Compound & Space group & System & Theory & Result \\
\hline
Lu3Ga5O12 garnet & - & N_O defect, at the chemical potential limit most favorable to the defect & r²SCAN with HSE06 band edges & formation energy E_f of the defect with charge +3 for a Fermi level at the top of the valence band -1.50 eV; formation energy E_f of the defect with charge +2 for a Fermi level at the top of the valence band -0.55 eV; formation energy E_f of the defect with charge +1 for a Fermi level at the top of the valence band 1.10 eV; formation energy E_f of the defect with charge 0 for a Fermi level at the top of the valence band 2.77 eV; formation energy E_f of the defect with charge -1 for a Fermi level at the top of the valence band 5.20 eV \\
ordered Ga0.75Al0.25N & No. 215 & V_Al defect, at the chemical potential limit most favorable to the defect & r²SCAN with HSE06 band edges & formation energy E_f of the defect with charge +3 for a Fermi level at the top of the valence band 4.70 eV; formation energy E_f of the defect with charge +2 for a Fermi level at the top of the valence band 5.48 eV; formation energy E_f of the defect with charge +1 for a Fermi level at the top of the valence band 6.66 eV; formation energy E_f of the defect with charge -2 for a Fermi level at the top of the valence band 11.27 eV; formation energy E_f of the defect with charge -3 for a Fermi level at the top of the valence band 14.21 eV \\